Calculated properties

crystal; case; method; remark; result
bare tetragonal SrTiO3(001), SrO-ended; ordered monolayer of the amine C8H19N (R-NH2 → RNH2*, R = octyl), 4.95 molecules per nm², 3 per cell; optB88-vdW on rev-vdW-DF2 geometries; "this kind of calculation missed its lab check; such changes were mostly too negative"; Φ_coated − Φ_uncoated (step in E_vac at zero band bending) -0.53 eV
rutile SnO2, clean (110) surface; ordered monolayer of the alcohol C10H5F17O (R-OH → RO* + H*, R = 1H,1H,2H,2H-perfluorodecyl, H* on a surface anion), 1.86 molecules per nm², 2 per cell; rev-vdW-DF2; "this kind of calculation missed its lab check; sensitive to the slab's thickness; such changes were mostly too negative"; Φ_coated − Φ_uncoated (step in E_vac at zero band bending) -0.97 eV
bare Ni(111); ordered monolayer of the thiol C8H18S (R-SH → RS* + ½ H2, R = octyl), 4.81 molecules per nm², 1 per cell; BEEF-vdW on rev-vdW-DF2 geometries; "this kind of calculation missed its lab check; such changes were mostly too negative"; change in work function after coating (Δφ) -1.85 eV